We ran DFT (PBEsol) on neutral tin on the tellurium site (Sn$_{\mathrm{Te}}$) in tin(II) telluride (R$\bar{3}$m) (under +0.75% of biaxial strain in the (0001) plane, 32-atom cell, Te-rich) and found that its E$_{f}$ is 1.79 eV.
When a neutral Se vacancy in wurtzite ZnSe (P63mc) (36-atom cell, Se-rich) is calculated with rSCAN (remark: doubtful: it includes the strain energy of another functional's geometry), the E$_{f}$ is 3.85 eV.
We ran DFT-LDA on a neutral Ti-on-Ta antisite in TiTaN2 (P-3m1) (36-atom cell, from the pure elements) (remark: doubtful: it includes the strain energy of another functional's geometry) and found that its E$_{f}$ is -0.92 eV.
We ran DFT (PBEsol) on a neutral sulfur self-interstitial (S$_{\mathrm{i}}$) in beta-sodium disulfide (P6$_{3}$/mmc) (under +1% of biaxial strain in the (0001) plane, 32-atom cell, Na-rich) and found that its E$_{f}$ is 2.24 eV.
We ran DFT (PBEsol) on neutral antimony on the arsenic site (Sb$_{\mathrm{As}}$) (next to 4 In) in AlAsInSb (P3m1) (36-atom cell, from the pure elements) and found that its E$_{f}$ is 0.36 eV.
We ran PET-OMat-S (machine-learned potential) on a neutral Sb vacancy in YNiSb (F-43m) (24-atom cell, from the pure elements) and found that its E$_{f}$ is 4.41 eV.
When a neutral germanium vacancy (V$_{\mathrm{Ge}}$) (next to 3 Ge and 1 Si) in CGe$_{3}$Si$_{2}$ (P3m1) (24-atom cell, from the pure elements) is calculated with DFT (PBE), the E$_{f}$ is 1.46 eV.
We ran DFT-LDA on a neutral aluminum vacancy (V$_{\mathrm{Al}}$) in AlC$_{4}$SiTi$_{6}$ (P$\bar{6}$m2) (48-atom cell, from the pure elements) (remark: doubtful: it includes the strain energy of another functional's geometry) and found that its E$_{f}$ is 3.16 eV.
When a neutral germanium vacancy (V$_{\mathrm{Ge}}$) in ordered RuGe$_{0.25}$Si$_{0.75}$ (R3) (32-atom cell, from the pure elements) is calculated with PET-OMAD-S (machine-learned potential), the E$_{f}$ is 2.52 eV.
We ran DFT (PBE) on a neutral cesium vacancy (V$_{\mathrm{Cs}}$) in hexagonal perovskite cesium magnesium chloride (30-atom cell, from the pure elements) and found that its E$_{f}$ is 5.42 eV.
When a neutral Mn-on-Bi antisite (site 2 of 2) in MnBi2Se2Te2 (P1) (28-atom cell, from the pure elements) is calculated with PET-OMat-S (machine-learned potential) (remark: doubtful: it includes the strain energy of another functional's geometry), the E$_{f}$ is 0.18 eV.
We ran r2SCAN meta-GGA on a neutral silicon vacancy (V$_{\mathrm{Si}}$) in β-silicon nitride (28-atom cell, N-rich) (remark: doubtful) and found that its E$_{f}$ is 8.91 eV.
We ran DFT (PBEsol) on a neutral nitrogen vacancy (V$_{\mathrm{N}}$) in scandium cobalt indium nitride ScCo$_{6}$InN$_{2}$ (P4/mmm) (40-atom cell, from the pure elements) and found that its E$_{f}$ is 0.98 eV.
We ran DFT (PBEsol) on a neutral Si vacancy (site 6 of 7) in CSi7 (P1) (under -0.75% of biaxial strain in the (001) plane (on the ordered crystal's own axes), 32-atom cell, C-rich) and found that its E$_{f}$ is 2.39 eV.
We ran DFT (PBEsol) on the neutral copper interstitial (Cu$_{\mathrm{i}}$) in ordered Hf$_{0.75}$Zr$_{0.25}$O$_{2}$ (Pmm2) (24-atom cell, from the pure elements) and found that its E$_{f}$ is 5.65 eV.
We ran r2SCAN meta-GGA on a neutral aluminum vacancy (V$_{\mathrm{Al}}$) in ordered Ga$_{0.5}$Al$_{0.5}$P (R3m) (28-atom cell, from the pure elements) (remark: doubtful: it includes the strain energy of another functional's geometry) and found that its E$_{f}$ is 3.35 eV.
When a neutral carbon vacancy (V$_{\mathrm{C}}$) (next to 1 Si and 3 Zr) in C$_{2}$SiZr (P3m1) (32-atom cell, from the pure elements) is calculated with SCAN (remark: doubtful: it includes the strain energy of another functional's geometry), the E$_{f}$ is 1.44 eV.
We ran SCAN on a neutral H interstitial in Al5BP6 (Cm) (36-atom cell, from the pure elements) (remark: doubtful: it includes the strain energy of another functional's geometry) and found that its E$_{f}$ is 0.10 eV.
When a neutral Si vacancy (site 3 of 6) in SiGe (P1) (24-atom cell, Si-rich) is calculated with SevenNet-0 (machine-learned potential) (remark: doubtful: the cell, or its vacuum, may be too small for this result), the E$_{f}$ is 2.34 eV.
When a neutral lattice vacancy (V$_{\mathrm{Au}}$) in fcc gold (27-atom cell, from the pure elements) is calculated with DFT (PBE) (remark: doubtful: it includes the strain energy of another functional's geometry), the E$_{f}$ is 0.38 eV. In experiments on Au (fcc, Fm-3m), the vacancy formation energy is 0.95 eV.
We ran r²SCAN+D4 on a neutral Te-on-In antisite in InGa3TeSe3 (P3m1) (under -0.75% of biaxial strain in the (0001) plane (on the ordered crystal's own axes), 32-atom cell, from the pure elements) (remark: doubtful: it includes the strain energy of another functional's geometry) and found that its E$_{f}$ is 2.64 eV.
We ran r²SCAN+D3(BJ)-ATM+SOC on a neutral tellurium self-interstitial (Te$_{\mathrm{i}}$) in Mo$_{3}$S$_{4}$SeTe (Cm) (27-atom cell, from the pure elements) (remark: doubtful: it includes the strain energy of another functional's geometry) and found that its E$_{f}$ is 5.05 eV.
When a neutral antimony vacancy (V$_{\mathrm{Sb}}$) in beta-lithium antimonide (64-atom cell, Li-rich) is calculated with PBE+D3(BJ) (remark: doubtful: it includes the strain energy of another functional's geometry), the E$_{f}$ is 1.01 eV.
We ran RPBE on a neutral N interstitial in PdGa5 (I4/mcm) (24-atom cell, Pd-rich) (remark: doubtful: it includes the strain energy of another functional's geometry) and found that its E$_{f}$ is 1.73 eV.